{"compound": "3C-SiC", "space_group": "F-43m", "system": "Sn on C's site, neutral, 1e20 defects/cm³", "method": "HSE06 (partly with r2SCAN force constants) + T-matrix and Boltzmann transport", "remark": "the same calculation in r2SCAN missed its lab check; may not be converged in the phonon mesh", "lattice thermal conductivity κL at 200 K [W/m-K]": 231, "lattice thermal conductivity κL at 400 K [W/m-K]": 152, "lattice thermal conductivity κL at 600 K [W/m-K]": 115}